Computed values

| crystal | case | method | remark | initial-state O 1s core-level shift (CLS) from the mean O binding energy in the defect-free film [eV] | initial-state oxygen 1s core-electron binding energy minus that of the same atom without the defect [eV] |
|---|---|---|---|---|---|
| low-density non-crystalline InGaZnO4 (mass density 5.53 g/cm³) | O atom (bonded to 1 In, 1 Ga and 2 Zn; 3.28 Å from the defect) at an O vacancy (charge 0; the missing O was bonded to 3 In; nearest metals In at 1.8 Å, In at 2.3 Å, In at 2.3 Å, Ga at 3.6 Å and Zn at 3.6 Å) | r2SCAN meta-GGA | not checked against measurements; a learned potential made the glass; with the core hole its sign may differ | 0.71 | 0.12 |